DFT results

r2SCAN on HSE06 geometries predicts that a pair made of a germanium-for-silicon substitution and an oxygen self-interstitial in α-quartz SiO2 in P3_221, #154 (charge +2, spin 1, about C1 symmetry, nucleus: O with 2 Si at 1.61 to 1.62 Å, 2.81 Å from the atom with the most spin) (remark: in a test radical the isotropic part was over 25% off the all-electron value) has a ¹⁷O A_iso of -1.68 MHz and a ¹⁷O dipolar hyperfine coupling T (A∥ = a_iso + 2T) of -1.72 MHz.
hybrid DFT (HSE06) gives a pair made of an aluminum-for-hafnium substitution and a nitrogen-for-oxygen substitution in m-HfO2 (charge +1, spin 1/2, on the O site with 3 Hf at a mean 2.08 Å, about C1 symmetry, nucleus: O with 3 Hf at 2.05 to 2.13 Å, 2.64 Å from the atom with the most spin) (remark: this charge is never the stable one) a ¹⁷O A_iso of -13.2 MHz, a ¹⁷O dipolar hyperfine coupling T (A∥ = a_iso + 2T) of -3.10 MHz, a N↑ − N↓ in the atom's Voronoi cell of 0.019 electrons, a s-orbital spin population in the atom's PAW sphere of 0.002 electrons and a net p-electron spin within the atom's projector augmented-wave sphere of 0.013 electrons.
DD-PBE0 on HSE06 geometries predicts that a vacancy of O in theta-Al2O3 in C2/m (charge -1, spin 1/2, on the O site with 3 Al at a mean 1.79 Å, about Cs symmetry, nucleus: O with 4 Al at 1.80 to 2.00 Å, 1.96 Å from the atom with the most spin) has a ¹⁷O A_iso of -2.89 MHz, a ¹⁷O dipolar hyperfine coupling T (A∥ = a_iso + 2T) of -0.31 MHz, a nuclear quadrupole coupling constant of ¹⁷O of -1.04 MHz and a N↑ − N↓ in the atom's Voronoi cell of 0.001 electrons.
r2SCAN on HSE06 geometries predicts that Fe on In's site in bixbyite In2O3 in Ia-3 (charge +2, spin 3/2, on the In site with 6 O at a mean 2.18 Å, about S6 symmetry, nucleus: O with 4 In at 2.10 to 2.27 Å, 4.04 Å from the atom with the most spin, mean of 6 alike) (remark: in a test radical the isotropic part was over 25% off the all-electron value) has a ¹⁷O A_iso of -1.64 MHz and a ¹⁷O dipolar hyperfine coupling T (A∥ = a_iso + 2T) of -0.64 MHz.